Computed values

Rh5GaAl4 in P4/mmm was studied in r²SCAN, where its Drude plasma energy ħΩ_p equals 4.60 eV, its root-mean-square Fermi velocity equals 6.79 ×10⁵ m/s, its ρ0λ product equals 18.4 ×10⁻¹⁶ Ω m², its smallest intraband plasma frequency equals 4.50 eV, its maximum plasma frequency equals 4.64 eV and its product of resistivity and electron mean free path along the most favourable axis equals 18.0 ×10⁻¹⁶ Ω m².
tetragonal Cu4Y3La in P4/mmm was studied in r²SCAN, where its Drude plasma energy ħΩ_p equals 4.70 eV, its root-mean-square Fermi velocity equals 5.57 ×10⁵ m/s, its ρ0λ product equals 12.7 ×10⁻¹⁶ Ω m², its smallest intraband plasma frequency equals 4.69 eV, its maximum plasma frequency equals 4.71 eV and its product of resistivity and electron mean free path along the most favourable axis equals 12.6 ×10⁻¹⁶ Ω m².
Within r²SCAN, Mn2PtGe in P4/mmm is found to have a Drude plasma energy ħΩ_p of 3.63 eV, a root-mean-square Fermi velocity of 4.17 ×10⁵ m/s, a ρ0λ product of 17.3 ×10⁻¹⁶ Ω m², a smallest intraband plasma frequency of 3.63 eV, a maximum plasma frequency of 3.65 eV and a product of resistivity and electron mean free path along the most favourable axis of 15.1 ×10⁻¹⁶ Ω m².
Y3Ni2Ru in P4/mmm was studied in r²SCAN, where its Drude plasma energy ħΩ_p equals 4.38 eV, its root-mean-square Fermi velocity equals 5.26 ×10⁵ m/s, its ρ0λ product equals 14.4 ×10⁻¹⁶ Ω m², its smallest intraband plasma frequency equals 3.78 eV, its maximum plasma frequency equals 5.39 eV and its product of resistivity and electron mean free path along the most favourable axis equals 10.3 ×10⁻¹⁶ Ω m².
tetragonal Al4Nb2Sc in I4/mmm was studied in r²SCAN, where its Drude plasma energy ħΩ_p equals 3.67 eV, its root-mean-square Fermi velocity equals 5.03 ×10⁵ m/s, its ρ0λ product equals 19.1 ×10⁻¹⁶ Ω m², its smallest intraband plasma frequency equals 3.59 eV, its maximum plasma frequency equals 3.83 eV and its product of resistivity and electron mean free path along the most favourable axis equals 17.5 ×10⁻¹⁶ Ω m².
Within r²SCAN, tetragonal AlNi5Sc2B2 in P4/mbm is found to have a Drude plasma energy ħΩ_p of 3.91 eV, a root-mean-square Fermi velocity of 3.16 ×10⁵ m/s, a ρ0λ product of 11.1 ×10⁻¹⁶ Ω m², a smallest intraband plasma frequency of 3.23 eV, a maximum plasma frequency of 5.01 eV and a product of resistivity and electron mean free path along the most favourable axis of 7.81 ×10⁻¹⁶ Ω m².
Within r²SCAN, monoclinic In3ZnAg in P21/m is found to have a Drude plasma energy ħΩ_p of 6.85 eV, a root-mean-square Fermi velocity of 11.2 ×10⁵ m/s, a ρ0λ product of 12.6 ×10⁻¹⁶ Ω m², a smallest intraband plasma frequency of 5.87 eV, a maximum plasma frequency of 7.90 eV and a product of resistivity and electron mean free path along the most favourable axis of 9.97 ×10⁻¹⁶ Ω m².
tetragonal SnPdMg2 in P4/mmm was studied in r²SCAN, where its Drude plasma energy ħΩ_p equals 7.25 eV, its root-mean-square Fermi velocity equals 11.1 ×10⁵ m/s, its ρ0λ product equals 11.4 ×10⁻¹⁶ Ω m², its smallest intraband plasma frequency equals 6.44 eV, its maximum plasma frequency equals 7.62 eV and its product of resistivity and electron mean free path along the most favourable axis equals 10.6 ×10⁻¹⁶ Ω m².
Zr4Zn3 in I4/mmm was studied in r²SCAN, where its Drude plasma energy ħΩ_p equals 3.54 eV, its root-mean-square Fermi velocity equals 3.55 ×10⁵ m/s, its ρ0λ product equals 15.7 ×10⁻¹⁶ Ω m², its smallest intraband plasma frequency equals 2.63 eV, its maximum plasma frequency equals 3.92 eV and its product of resistivity and electron mean free path along the most favourable axis equals 12.2 ×10⁻¹⁶ Ω m².
rhombohedral Y8Te4Se3S in R-3m was studied in r2SCAN+rVV10, where its Drude plasma energy ħΩ_p equals 2.36 eV, its root-mean-square Fermi velocity equals 4.25 ×10⁵ m/s, its ρ0λ product equals 40.7 ×10⁻¹⁶ Ω m², its smallest intraband plasma frequency equals 1.42 eV, its maximum plasma frequency equals 2.70 eV and its product of resistivity and electron mean free path along the most favourable axis equals 32.0 ×10⁻¹⁶ Ω m².
Within r²SCAN, Ba3Mg4Pd4 in Immm is found to have a Drude plasma energy ħΩ_p of 3.48 eV, a root-mean-square Fermi velocity of 5.28 ×10⁵ m/s, a ρ0λ product of 23.0 ×10⁻¹⁶ Ω m², a smallest intraband plasma frequency of 2.46 eV, a maximum plasma frequency of 3.92 eV and a product of resistivity and electron mean free path along the most favourable axis of 18.2 ×10⁻¹⁶ Ω m².
Within r²SCAN, Sr2MnRh2 in Immm is found to have a Drude plasma energy ħΩ_p of 3.18 eV, a root-mean-square Fermi velocity of 4.56 ×10⁵ m/s, a ρ0λ product of 23.7 ×10⁻¹⁶ Ω m², a smallest intraband plasma frequency of 2.65 eV, a maximum plasma frequency of 3.49 eV and a product of resistivity and electron mean free path along the most favourable axis of 18.7 ×10⁻¹⁶ Ω m².
Within r²SCAN, tetragonal Rh2FeV in P4/mmm is found to have a Drude plasma energy ħΩ_p of 5.17 eV, a root-mean-square Fermi velocity of 4.35 ×10⁵ m/s, a ρ0λ product of 8.84 ×10⁻¹⁶ Ω m², a smallest intraband plasma frequency of 4.89 eV, a maximum plasma frequency of 5.29 eV and a product of resistivity and electron mean free path along the most favourable axis of 8.40 ×10⁻¹⁶ Ω m².
Within r²SCAN, monoclinic Zr2HfNp3N6 in C2/m is found to have a Drude plasma energy ħΩ_p of 2.26 eV, a root-mean-square Fermi velocity of 2.49 ×10⁵ m/s, a ρ0λ product of 25.8 ×10⁻¹⁶ Ω m², a smallest intraband plasma frequency of 2.02 eV, a maximum plasma frequency of 2.42 eV and a product of resistivity and electron mean free path along the most favourable axis of 21.6 ×10⁻¹⁶ Ω m².
CuAsTeO6 in P-31c was studied in r2SCAN+U, where its Drude plasma energy ħΩ_p equals 0.39 eV, its root-mean-square Fermi velocity equals 1.81 ×10⁵ m/s, its ρ0λ product equals 795 ×10⁻¹⁶ Ω m², its smallest intraband plasma frequency equals 0.35 eV, its maximum plasma frequency equals 0.41 eV and its product of resistivity and electron mean free path along the most favourable axis equals 773 ×10⁻¹⁶ Ω m².
tetragonal Ga6ZnLa in P4/mmm was studied in r²SCAN, where its Drude plasma energy ħΩ_p equals 5.96 eV, its root-mean-square Fermi velocity equals 9.90 ×10⁵ m/s, its ρ0λ product equals 14.7 ×10⁻¹⁶ Ω m², its smallest intraband plasma frequency equals 3.18 eV, its maximum plasma frequency equals 6.95 eV and its product of resistivity and electron mean free path along the most favourable axis equals 11.1 ×10⁻¹⁶ Ω m².
Within r²SCAN, tetragonal AlAu4Sr2Ge3 in P-4m2 is found to have a Drude plasma energy ħΩ_p of 5.09 eV, a root-mean-square Fermi velocity of 7.37 ×10⁵ m/s, a ρ0λ product of 14.6 ×10⁻¹⁶ Ω m², a smallest intraband plasma frequency of 4.40 eV, a maximum plasma frequency of 5.40 eV and a product of resistivity and electron mean free path along the most favourable axis of 13.1 ×10⁻¹⁶ Ω m².
Within r2SCAN+rVV10, monoclinic GaSr6N in C2/m is found to have a Drude plasma energy ħΩ_p of 2.04 eV, a root-mean-square Fermi velocity of 3.07 ×10⁵ m/s, a ρ0λ product of 38.7 ×10⁻¹⁶ Ω m², a smallest intraband plasma frequency of 1.53 eV, a maximum plasma frequency of 2.34 eV and a product of resistivity and electron mean free path along the most favourable axis of 31.5 ×10⁻¹⁶ Ω m².
Within r²SCAN, tetragonal Ir3HfSc2 in P4/mmm is found to have a Drude plasma energy ħΩ_p of 5.11 eV, a root-mean-square Fermi velocity of 7.29 ×10⁵ m/s, a ρ0λ product of 14.6 ×10⁻¹⁶ Ω m², a smallest intraband plasma frequency of 3.08 eV, a maximum plasma frequency of 7.69 eV and a product of resistivity and electron mean free path along the most favourable axis of 6.86 ×10⁻¹⁶ Ω m².
Within r²SCAN, cubic Mn8La21C12Sb7 in Fm-3m is found to have a Drude plasma energy ħΩ_p of 1.10 eV, a root-mean-square Fermi velocity of 1.46 ×10⁵ m/s and a ρ0λ product of 64.7 ×10⁻¹⁶ Ω m².
monoclinic Ga3In8Ba3 in C2/m was studied in r²SCAN, where its Drude plasma energy ħΩ_p equals 4.05 eV, its root-mean-square Fermi velocity equals 6.55 ×10⁵ m/s, its ρ0λ product equals 21.3 ×10⁻¹⁶ Ω m², its smallest intraband plasma frequency equals 3.87 eV, its maximum plasma frequency equals 4.14 eV and its product of resistivity and electron mean free path along the most favourable axis equals 19.4 ×10⁻¹⁶ Ω m².
Within r2SCAN+rVV10, tetragonal AuNp2Sb4 in P-4m2 is found to have a Drude plasma energy ħΩ_p of 3.13 eV, a root-mean-square Fermi velocity of 4.08 ×10⁵ m/s, a ρ0λ product of 22.8 ×10⁻¹⁶ Ω m², a smallest intraband plasma frequency of 1.84 eV, a maximum plasma frequency of 3.60 eV and a product of resistivity and electron mean free path along the most favourable axis of 17.6 ×10⁻¹⁶ Ω m².
tetragonal Al2Co3Mo in P4/mmm was studied in r²SCAN, where its Drude plasma energy ħΩ_p equals 4.04 eV, its root-mean-square Fermi velocity equals 4.71 ×10⁵ m/s, its ρ0λ product equals 15.3 ×10⁻¹⁶ Ω m², its smallest intraband plasma frequency equals 3.12 eV, its maximum plasma frequency equals 4.43 eV and its product of resistivity and electron mean free path along the most favourable axis equals 13.1 ×10⁻¹⁶ Ω m².
monoclinic Sn2Ba2Sb3 in C2/m was studied in r2SCAN+rVV10, where its Drude plasma energy ħΩ_p equals 2.05 eV, its root-mean-square Fermi velocity equals 5.33 ×10⁵ m/s, its ρ0λ product equals 66.2 ×10⁻¹⁶ Ω m², its smallest intraband plasma frequency equals 1.11 eV, its maximum plasma frequency equals 3.10 eV and its product of resistivity and electron mean free path along the most favourable axis equals 30.8 ×10⁻¹⁶ Ω m².
Within r²SCAN, orthorhombic ordered YSe0.75S0.25 in Cmmm is found to have a Drude plasma energy ħΩ_p of 3.71 eV, a root-mean-square Fermi velocity of 5.72 ×10⁵ m/s, a ρ0λ product of 22.3 ×10⁻¹⁶ Ω m², a smallest intraband plasma frequency of 2.96 eV, a maximum plasma frequency of 4.51 eV and a product of resistivity and electron mean free path along the most favourable axis of 16.1 ×10⁻¹⁶ Ω m².
Within r²SCAN, Sr2Pd4Sb3P in P-4m2 is found to have a Drude plasma energy ħΩ_p of 3.95 eV, a root-mean-square Fermi velocity of 5.44 ×10⁵ m/s, a ρ0λ product of 19.5 ×10⁻¹⁶ Ω m², a smallest intraband plasma frequency of 2.29 eV, a maximum plasma frequency of 4.56 eV and a product of resistivity and electron mean free path along the most favourable axis of 14.9 ×10⁻¹⁶ Ω m².
Within r2SCAN+rVV10, cubic Ba4Sb3 in I-43d is found to have a Drude plasma energy ħΩ_p of 1.55 eV, a root-mean-square Fermi velocity of 1.77 ×10⁵ m/s and a ρ0λ product of 42.9 ×10⁻¹⁶ Ω m².
monoclinic Zn4Ag7Ca3 in C2/m was studied in r²SCAN, where its Drude plasma energy ħΩ_p equals 4.79 eV, its root-mean-square Fermi velocity equals 6.66 ×10⁵ m/s, its ρ0λ product equals 15.6 ×10⁻¹⁶ Ω m², its smallest intraband plasma frequency equals 4.06 eV, its maximum plasma frequency equals 5.50 eV and its product of resistivity and electron mean free path along the most favourable axis equals 12.1 ×10⁻¹⁶ Ω m².
orthorhombic PtIrHf in Cmcm was studied in r²SCAN, where its Drude plasma energy ħΩ_p equals 4.78 eV, its root-mean-square Fermi velocity equals 5.95 ×10⁵ m/s, its ρ0λ product equals 13.3 ×10⁻¹⁶ Ω m², its smallest intraband plasma frequency equals 4.54 eV, its maximum plasma frequency equals 5.17 eV and its product of resistivity and electron mean free path along the most favourable axis equals 12.0 ×10⁻¹⁶ Ω m².
cubic SnRhRuTi in F-43m was studied in r²SCAN, where its Drude plasma energy ħΩ_p equals 2.32 eV, its root-mean-square Fermi velocity equals 2.67 ×10⁵ m/s, its ρ0λ product equals 25.6 ×10⁻¹⁶ Ω m² and its transport spin polarization equals 100 %.
cubic InCu4Ge in F-43m was studied in r²SCAN, where its Drude plasma energy ħΩ_p equals 6.13 eV, its root-mean-square Fermi velocity equals 8.98 ×10⁵ m/s and its ρ0λ product equals 12.5 ×10⁻¹⁶ Ω m².
Within r²SCAN, monoclinic Ta6TiC3S6 in C2/m is found to have a Drude plasma energy ħΩ_p of 3.47 eV, a root-mean-square Fermi velocity of 4.86 ×10⁵ m/s, a ρ0λ product of 23.5 ×10⁻¹⁶ Ω m², a smallest intraband plasma frequency of 1.40 eV, a maximum plasma frequency of 4.13 eV and a product of resistivity and electron mean free path along the most favourable axis of 17.1 ×10⁻¹⁶ Ω m².